DFT results

polar orthorhombic (Pca21) Hf0.5Zr0.5O2 with Lu on 6.25% of the cation sites and compensating vacancies on 1.56% of the O sites, (111) film at 0% biaxial strain, one quasi-random Hf15Zr15Lu2O63 cell, uniform polarization reversal through the tetragonal structure; GGA-PBEsol (remark: not checked against measurements); energy difference between the reversed and initial states at fixed dopant positions: 10.0 meV per formula unit; P_sp (half the switching charge along c): 50.1 μC cm⁻²
HfO₂:Tm (Pca2₁, 6.25% cation-site substitution, 1.56% of O sites vacant for charge balance), mechanically free, single SQS configuration Hf₃₀Tm₂O₆₃, uniform polarization flip, spacer layers turn polar and polar layers turn into spacers; r²SCAN (remark: not checked against measurements); energy difference between the reversed and initial states at fixed dopant positions: 14.4 meV per formula unit; P_sp (half the switching charge along c): 47.7 μC cm⁻²
polar orthorhombic (Pca21) Hf0.25Zr0.75O2 with Ge on 3.12% of the cation sites, stress-free, one quasi-random Zr24Hf7GeO64 cell, uniform polarization reversal with the polar and spacer layers swapping roles; GGA-PBEsol (remark: not checked against measurements); energy difference between the reversed and initial states at fixed dopant positions: 0.3 meV per formula unit; P_sp (half the switching charge along c): 50.1 μC cm⁻²
polar orthorhombic (Pca21) HfO2 with Ce on 12.5% of the cation sites, (111) film at +2% biaxial strain, one quasi-random Hf28Ce4O64 cell, uniform polarization reversal with the polar and spacer layers swapping roles; LDA (remark: not checked against measurements); energy difference between the reversed and initial states at fixed dopant positions: 6.1 meV per formula unit; P_sp (half the switching charge along c): 46.6 μC cm⁻²
polar Pca2₁ Hf₀.₅Zr₀.₅O₂ with cation-site Al and anion-site H fractions of 3.12% and 1.56% respectively, mechanically free, single SQS configuration Zr₁₆Hf₁₅AlO₆₃H, uniform polarization flip, spacer layers turn polar and polar layers turn into spacers; LDA (remark: not checked against measurements); energy difference between the reversed and initial states at fixed dopant positions: 17.1 meV per formula unit; P_sp (half the switching charge along c): 54.2 μC cm⁻²
polar orthorhombic (Pca21) HfO2 with Ce on 6.25% of the cation sites, (001) film at +1% biaxial strain, one quasi-random Hf30Ce2O64 cell, uniform polarization reversal with the polar and spacer layers swapping roles; GGA-PBEsol (remark: not checked against measurements); energy difference between the reversed and initial states at fixed dopant positions: 0.0 meV per formula unit; P_sp (half the switching charge along c): 48.5 μC cm⁻²
polar orthorhombic (Pca21) ZrO₂ with Si on 3.12% of the cation sites and Ti on 3.12% of the cation sites, mechanically free, single SQS configuration Zr₃₀SiTiO₆₄, uniform polarization flip, spacer layers turn polar and polar layers turn into spacers; r2SCAN+rVV10 (remark: not checked against measurements; the polar phase is strongly distorted); energy difference between the reversed and initial states at fixed dopant positions: -0.1 meV per formula unit; P_sp (half the switching charge along c): 33.8 μC cm⁻²
polar orthorhombic (Pca21) Hf₀.₅Zr₀.₅O₂ with Al on 6.25% of the cation sites and W on 3.12% of the cation sites, mechanically free, single SQS configuration Zr₁₅Hf₁₄Al₂WO₆₄, uniform polarization flip, spacer layers turn polar and polar layers turn into spacers; r²SCAN (remark: not checked against measurements); energy difference between the reversed and initial states at fixed dopant positions: 6.5 meV per formula unit; P_sp (half the switching charge along c): 38.5 μC cm⁻²